Calculated properties

[ωB97X-D3(BJ)] the reactant complex of the gas-phase oxidative addition Rh(hfac)(CO) + CH3OH → RhH(CH3O)(hfac)(CO), singlet; hfac: hexafluoroacetylacetonate: O–H distance (bond broken in the reaction) = 0.97 angstrom, bond order (Mayer) of the O–H bond broken on going from reactants to products = 0.94, Rh-O internuclear distance for the bond formed in going from reactants to products = 2.11 angstrom, Mayer bond order of the new Rh–O bond made by the reaction = 0.38, Rh-H internuclear distance for the bond formed in going from reactants to products = 2.50 angstrom, Mayer bond order of the new Rh–H bond made by the reaction = 0.00
[ωB97X-D3(BJ)] the gas-phase abstraction Si(OCH3)4 + OH → Si(OCH2)(OCH3)3 + H2O: length of the newly formed O–H bond in the second product = 0.96 angstrom, MBO(O–H) for the new bond in the second product = 1.00, Hirshfeld charge at the O center of the second product = -0.33 e
[ωB97X-D3(BJ)] gas-phase oxidative addition Ru(cymene) + CH3OH → RuH(cymene)(CH3O), cymene: p-cymene: bond distance d(O–H) (reactant 2, reacting bond) = 0.96 angstrom, O–H Mayer bond order in the second reactant (reacting bond) = 0.98, q(O) (Hirshfeld, second reactant) = -0.26 e